ωB97M-V/SMD//B3LYP-D4 predicts that the intermediate in the aqueous cleavage of the Sn-O bond of Sn(CH3)(OH)2-OSn(OH)2CH3 (a cluster model of a tin-oxo resist) by HBr (3 further explicit waters, etchant at 1 mol/L, its parts already together, a path on which the metal first binds the new group; at this point: with the bond whole and a new group other than water on the metal) has a Wiberg bond index of the Sn–O bond to the leaving group of 0.38, an IAO-derived charge of the tin center of 1.71 e, a net atomic charge of the leaving O from IAO population analysis of -0.87 e and a Sn–Br Wiberg index for the newly created bond of 0.58.